DFT results

compound; case; functional; remark; Zn 2p chemical shift in binding energy, referenced to the average of all Zn sites in the defect-free film [eV]
non-crystalline InGaZnO₄ formed by cooling at 270 kelvin per picosecond; "Zn atom (neighbours O at 1.97, 1.99 and 2.07 Å; H at 1.63 Å; nearest metal Zn at 2.91 Å; 1.63 Å from the defect) at an O vacancy holding two H (charge +2; as one H on metal and a hydroxyl; the missing O was bonded to 2 In and 2 Zn; nearest metals Zn at 1.7 Å, Zn at 1.9 Å, In at 2.9 Å, In at 3.4 Å and Ga at 3.5 Å)"; HSE06 ΔSCF on r2SCAN geometries; "not checked against measurements; a learned potential made the glass; includes a lasting rearrangement of the glass; without the cell's charged background, about 0.2 eV higher per unit of positive charge"; 0.30